DFT results

Task: estimate the RPBE result for interstitially dissolved fluorine at the asymmetric 70° boundary between (10 6̄ 4̄ 1) and (8 6̄ 2̄ 9̄) facing planes in hcp ruthenium (stability rank 72 (of 79 sites, from the most stable down) by ML interatomic potential, 0.99 solute atoms per nm² of area) (remark: not checked against measurements; it moved off that site as it relaxed).
Answer: impurity segregation energy from the most stable site in the ruthenium bulk (negative if the impurity is bound) -1.45 eV